First-principles data

We ran G0W0@r2SCAN on Al4CON2 (Pmn21) and found that its calculated direct QP gap (G₀W₀+SOC) is 5.58 eV and its calculated Eg,dir − Eg (G0W0+SOC) is 0.34 eV.
We ran G0W0@r2SCAN (with r2SCAN's spin-orbit coupling added) on KWSbO6 (Ima2) and found that its calculated direct QP gap (G₀W₀+SOC) is 5.16 eV and its calculated Eg,dir − Eg (G0W0+SOC) is 0.12 eV.